Calculated properties

Calculations on a neutral F interstitial defect ($\mathrm{F_{i}}$) in Ba$_2$KO$_6$I (R$\bar{3}$, #148) (simulation box of 30 atoms) with GGA-PBEsol yield a total spin moment per cell of 1 μB and a largest local spin magnetic moment μ$_{spin}$ of 0.441 μB.
Calculations on Al incorporated on the Pb sublattice ($\mathrm{Al_{Pb}}$) (site 1 of 2) in Pb$_2$CaSrTe$_4$ (P2/m, #10) (on 1 of 8 sublattice sites) with r2SCAN+rVV10 yield a total spin moment per cell of 1 μB and a largest local spin magnetic moment μ$_{spin}$ of 0.389 μB.
With r²SCAN, we obtain for Si incorporated on the Se sublattice ($\mathrm{Si_{Se}}$) in 2H-zinc monoselenide (on 1 of 18 sublattice sites) a total spin moment per cell of 2 μB and a largest local spin magnetic moment μ$_{spin}$ of 0.468 μB.
With r2SCAN+D3(BJ)-ATM, we obtain for the neutral Cu vacancy ($\mathrm{V_{Cu}}$) in CuKH$_2$ (C2/m, #12) (simulation box of 32 atoms) (remark: doubtful) a total spin moment per cell of 0.332 μB and a largest local spin magnetic moment μ$_{spin}$ of 0.070 μB.
Calculations on a neutral Ga vacancy in tetragonal In2GaAlN4 (P-42m, tetragonal) (periodic cell with 32 atoms) with GGA-PBEsol yield a total spin moment per cell of 3 μB and a largest local spin magnetic moment μ$_{spin}$ of 0.450 μB.
With r²SCAN, we obtain for S incorporated on the Cl sublattice ($\mathrm{S_{Cl}}$) (site 3 of 3) in a sheet of VNICl$_3$ (dopant: S, 16.7%) (remark: doubtful) a total spin moment per cell of 0.500 μB and a largest local spin magnetic moment μ$_{spin}$ of 0.138 μB.
Calculations on a neutral S vacancy in Mn2SCl2 (C2/m) (30-atom cell) with optB88-vdW yield a total spin moment per cell of 0.000 μB and a largest local spin magnetic moment μ$_{spin}$ of 4.451 μB.
With r²SCAN, we obtain for a neutral As self-interstitial ($\mathrm{As_{i}}$) in Ga$_5$In$_2$PAs$_6$ (R3m, #160) (simulation box of 42 atoms) (remark: doubtful) a total spin moment per cell of 0.333 μB and a largest local spin magnetic moment μ$_{spin}$ of 0.058 μB.
With r2SCAN+rVV10, we obtain for Re incorporated on the Si sublattice ($\mathrm{Re_{Si}}$) in Bi$_2$Si$_3$O$_9$ (P6$_3$/m, #176) (on 1 of 6 sublattice sites) a total spin moment per cell of 1 μB and a largest local spin magnetic moment μ$_{spin}$ of 0.490 μB.
Calculations on As incorporated on the O sublattice ($\mathrm{As_{O}}$) (site 2 of 3) in alpha-zinc(II) sulfate (dopant: As, 3.12%) with GGA-PBEsol yield a total spin moment per cell of 1.001 μB and a largest local spin magnetic moment μ$_{spin}$ of 0.399 μB.
With LDA, we obtain for P incorporated on the O sublattice ($\mathrm{P_{O}}$) (3-fold site) in BiMg$_2$AsO$_6$ (Cmcm, #63) (dopant: P, 8.33%) (remark: doubtful: the k-mesh, or the interpolation on it, may be too coarse) a total spin moment per cell of 0.500 μB and a largest local spin magnetic moment μ$_{spin}$ of 0.395 μB.
Calculations on Mn incorporated on the Co sublattice ($\mathrm{Mn_{Co}}$) (next to 6 Ge and 3 Hf) in CoHfGe (P$\bar{6}$2c, #190) (on 1 of 12 sublattice sites) with GGA-PBEsol (remark: doubtful) yield a total spin moment per cell of 1.107 μB.